SnBi2P2I2 (R3m)
functional: DFT-LDA
D(E) averaged from about 0.2 eV below to about 0.2 eV above EF: 0.566 states/eV per atom